{"compound": "AlB2-type lutetium diboride", "method": "HSE06", "c33 [GPa]": 376.2, "c44 [GPa]": 185.6, "Voigt-Reuss-Hill Poisson ratio ν_VRH": 0.119, "speed of sound (longitudinal, polycrystalline) [km s⁻¹]": 6.667, "transverse sound velocity vt of the polycrystalline aggregate [km s⁻¹]": 4.385, "Debye characteristic temperature from elastic data [K]": 638.9}